Computed values

According to PBEsol, Cd₂Hg₃ZnSe₃Te₃ (Cm, monoclinic) has a volume of 30.4 Å³ per atom. According to HSE06@PBE, a sheet of MoSeTe (P63mc) (1 layer) (remark: doubtful) has an ionization energy of 4.89 eV. At the PBE level, the (100) ordered Hf₀.₅Ti₀.₅O₂ surface (C2/m, monoclinic) (15.0 Å thin film) shows an electron affinity of 4.01 eV. At the PBE level, the (100) TaP₂ surface (C2/m, monoclinic) (11.6 Å thin film) (remark: doubtful: it includes the strain energy of another functional's geometry) shows a surface energy of 2.38 J/m². According to r2SCAN+rVV10, the (110) TiNiCuZn surface (P4mm, tetragonal) (8.6 Å thin film) has a theoretical band gap of 0.00 eV. According to LDA, the (001) K surface (Im3̄m, cubic) (5.2 Å thin film) has a work function of 0.93 eV. As measured, K (Im-3m) has a work function of 2.23 eV. At the HSE03 level, the (110) surface of chalcopyrite ZnSiAs2 (I-42d) (7.9 Å film) shows a theoretical band gap of 0.99 eV. Experiment gives bulk ZnSiAs2 (chalcopyrite, I-42d) a band gap of 1.7 eV (298 K). At the rev-vdW-DF2 level, CdSnI2Br2 (C2/m) shows an energy of mixing from CdSnBr4 and CdSnI4 in the C2/m structure of 9.596 meV/atom and a hole mass (harmonic mean over directions) of 0.965 m_e.